{"compound": "fluorinated α-Al2O3(1-102), with 8.2 terminal F and 8.2 bridging F per nm²", "system": "etch step *AlF + *O + HF(g) + HF(g) → *AlF-F + *O-H + HF(g), where F is shared with Al (HF splitting its H-F bond over AlF and O, with a second HF as the proton's relay), at a site with one Al that starts bonded to O at 1.83, O at 1.85, O at 1.88, O at 1.94, O at 2.00 and F at 1.93 Å, 1.22 nm² cell", "method": "HSE06-D3(BJ)//r²SCAN+rVV10", "remark": "not checked against measurements; other bonds change too; the product isn't quite the equation's; the surface is metastable, as it has a lower form", "reaction energy (from the separated reactants to the separated products) [eV]": -0.93, "reaction energy (from the separated reactants to the adsorbed products, before desorption) [eV]": -1.82, "desorption energy of the gaseous product [eV]": 0.89}